With r²SCAN, we obtain for LiIr3 (Imm2) (remark: not checked against measurements) a Sharvin conductance per unit area through the (111) plane of 1.10 ×10¹⁵ S/m² and an orientation-averaged ballistic conductance per unit area of 0.971 ×10¹⁵ S/m².

Calculations on a C atom (bonded to 3 H and Al; one of 2 alike) of intact adsorbed AlMe2Cl on fluorinated (-111) face of monoclinic-phase HfO2 carrying 18.3 fluorine atoms per square nanometer (θ = 0.76 nm⁻²) with PBEsol ΔSCF on r2SCAN+rVV10 geometries (remark: not checked against measurements; the surface is metastable, as it has a lower form; a bond of the surface opens) yield a C 1s BE shift from the vapor-phase Me2AlCl value for C with bonds to 3 H and Al of -1.08 eV.

With TASK on r2SCAN geometries, we obtain for the F-43m InSb host with carbon incorporated at 1.56% of the antimony lattice positions (2.3×10²⁰ cm⁻³) (non-SOC calculation, ordered array of charge-neutral dopants, undoped r2SCAN+rVV10 cell parameters) (remark: the same calculation in HSE06 missed its lab check) a computed ΔEg on doping (host-like band edges) of -0.143 eV.

Calculations on the O atom (of those within 4 Å) whose 1s level changes most at an O vacancy (charge +2) in amorphous oxide with a metal composition of In:Ga:Zn = 2:1:1 with LAK ΔSCF on r2SCAN geometries (remark: not checked against measurements; a learned potential made the glass; some sites aren't minima in HSE06; some sites include a lasting rearrangement of the glass) yield a site-to-site variation (1σ) in the O 1s core-level shift across 34 sites of 0.40 eV.

Calculations on an ordered monolayer of the thiol C4H10S (R-SH → RS* + ½ H2, R = butyl) on bare θ-TaN(0001), ending in Ta (4.48 molecules per nm², 1 per cell) with rev-vdW-DF2 (remark: this kind of calculation missed its lab check; such tilts were far too large) yield an inclination of the molecular tails to the surface normal of 41 degrees.

With DD-RSH-CAM, we obtain for the titanium interstitial in ordered Mg0.5Zn0.5Se (P-4m2) (atomically ordered alloy) (remark: a lower state may be missing; this method missed its lab check on levels) a free-to-bound emission linewidth at room temperature (hole capture in charge state +1) of 0.32 eV.

Calculations on boron arsenide (F-43m) (biaxial tension, εxx = εyy, σzz = 0, z ⊥ (100)) with HSE06 on r2SCAN geometries (remark: not checked against measurements) yield a biaxial σ_ideal (est. at r2SCAN peak strain) of 31.4 GPa.

With DD-PBE0 on HSE06 geometries, we obtain for silicon incorporated on the zirconium sublattice adjacent to silicon incorporated on the zirconium sublattice in monoclinic zirconia (P21/c) (charge -1, spin 1/2, about C1 symmetry, nucleus: Si with 6 O at 1.78 to 1.87 Å, part of the defect, 3.31 Å from the atom with the most spin) (remark: this charge is never the stable one; the isotropic part lacks core polarization) an isotropic HFCC of ²⁹Si of -94.9 MHz and an anisotropic ²⁹Si hyperfine constant b (A∥ = a + 2b) of -1.56 MHz.